DFT (r2SCAN) gives Mg3SbN in Pm-3m a B_0 of 86 GPa. r2SCAN+rVV10 gives As2TeS2 in P4/mbm a mean atomic volume of 24.0 Å³/atom. r2SCAN+U+rVV10 predicts that rhombohedral TiCO3 in R-3c has a magnetic moment of 0.00 Bohr magnetons per atom. DFT (r2SCAN) predicts that orthorhombic ScTiPt2 in Pmmn has a ρ of 11.63 g/cm^3, a formation energy ΔE_cp relative to the most competing phases of 12 meV/atom, an energy of cohesion of 6.18 eV/atom and a total DOS at the Fermi energy of 0.45 per eV per atom. PET-MAD, harmonic, on a structure that the potential relaxed and DFT didn't gives monoclinic Ge2WSe7 in P2 a minimum optical mode frequency at Γ from a machine-learning force field (MLFF, imaginary modes negative) of 7 cm⁻¹, a maximum phonon frequency at Γ from a machine-learned interatomic potential (no NAC) of 312 cm⁻¹, a lowest phonon frequency at cell-doubling wavevectors from a machine-learning potential (negative if imaginary) of 4 cm⁻¹, a frequency of the most unstable phonon mode with a machine-learned interatomic potential (negative, or 0 if all modes are stable) of 0 cm⁻¹, a highest phonon frequency from a machine-learned interatomic potential of 312 cm⁻¹ and an average vibrational frequency calculated with a machine-learned force field of 159 cm⁻¹. HSEsol predicts that hexagonal CsPaSe3 in P6_3/mmc has a mean atomic volume of 35.0 Å³/atom. DFT (r2SCAN) gives the (102) surface of Co2GeSi in P21 (no spin) a γ_surf of 1.78 J/m^2. DFT (r2SCAN) gives triclinic In5Ge3 in P-1 a mean atomic volume of 26.1 Å³/atom. DFT (r2SCAN) gives Na14(Se3)(PO4)4 in P1 a mean atomic volume of 13.9 Å³/atom. DFT (r2SCAN) predicts that orthorhombic MoFeC in Fdd2 has a ρ of 7.96 g/cm^3, a formation energy ΔE_cp relative to the most competing phases of 190 meV/atom, an energy of cohesion of 5.89 eV/atom and a total DOS at the Fermi energy of 0.53 per eV per atom. r2SCANh predicts that cubic Hf3MoN6 in Ia-3 has a mean atomic volume of 12.1 Å³/atom. r2SCAN+DMFT at 600 K with a fixed double counting gives Ni3Pd in P63/mmc (double counting: fixed, bands: r2scan, kelvin: 600) a spectral weight on magnetic ions normalised to the total at the poorer edge of the DMFT energy gap, assigned 0 if there is no gap or a broad band sets it of 0.00 %.